Computed values

| crystal | space group | system | theory | remark | result |
|---|---|---|---|---|---|
| ordered Mg₀.₅Hg₀.₅Se | P4/mmm | - | r²SCAN | - | volumetric mass density 7.113 g/cc; mean nearest-neighbour distance 2.807 Å; average bond length from Mg to its 6 closest atoms 2.817 Å; average bond length from Hg to its 6 closest atoms 2.817 Å |
| Ba₂BN₂Cl | R-3m | - | DFT-LDA | doubtful | direction-averaged hole mass m_h (harmonic mean) 1.937 mₑ |
| CuPt-ordered InAlP2 | R3m | at 3 GPa | r²SCAN | - | lowest optical phonon frequency at Γ (imaginary shown as negative) 78.05 cm⁻¹; orientation-averaged phonon thermal conductivity at 300 K 43.38 W/mK; phonon thermal conductivity perpendicular to the c-axis at 300 K 48.90 W/mK; c-axis lattice thermal conductivity at 300 K 32.35 W/mK; mean κ_lat of the monoisotopic crystal at T = 300 K 43.57 W/mK |
| Y2Ir2In | Immm | +1.5% biaxial strain in the (100) plane | GGA-PBEsol | - | lowest optical phonon frequency at Γ (imaginary shown as negative) 81.24 cm⁻¹ |
| Zr₂SSeTe₂ | P3m1 | - | rev-vdW-DF2 | - | C33 39.31 GPa; C44 11.81 GPa; Poisson's ratio ν_H in the Hill approximation 0.231 |
| BaSi₂ | P4₃32 | biaxial ε_∥ = -1.2%, (001) plane | PBEsol+D3(BJ)-ATM+SOC | - | strain energy per atom 2.092 meV/atom; mean biaxial stress (tension positive) -1.188 GPa |
| Ba₃OS₂ | P-3m1 | - | GGA-PBEsol | - | direction-averaged hole mass m_h (harmonic mean) 0.637 mₑ; G_Hill 23.44 GPa; E_Hill 61.24 GPa; C11 76.14 GPa; C12 43.43 GPa |
| Ge3S2Se4 | P-3m1 | - | r2SCAN+rVV10 | without LO-TO splitting | highest Γ-point phonon frequency 378 cm⁻¹ |
| ZrCuSn | P6₃mc | - | HSE | - | average DOS within approximately ±0.2 eV of the Fermi level 0.376 states/eV per atom |
| Cd₂PdCuP₂ | P-6m2 | - | GGA-PBEsol | - | average DOS within approximately ±0.2 eV of the Fermi level 0.402 states/eV per atom |
| Cs₂SnCl₃Br | I4mm | - | DFT-LDA | - | calculated band gap 1.08 eV |
| Ca₂MoO₅ | C2 | - | HSE | - | minimum first-shell distance around Ca 2.267 Å; largest Ca–ligand distance in the first coordination shell 2.632 Å |